According to r²SCAN on HSE06 geometries, Lu on Hf's site next to Nb on Hf's site in monoclinic HfO2 in P21/c (charge -1, spin 1/2, about C1 symmetry, nucleus: O with 3 Hf at 2.11 to 2.27 Å and 1 Nb at 2.21 Å, 2.21 Å from the atom with the most spin) has a quadrupole coupling eQVzz/h of ¹⁷O of 1.07 MHz and a net spin on the atom (in its Voronoi cell) of 0.031 electrons.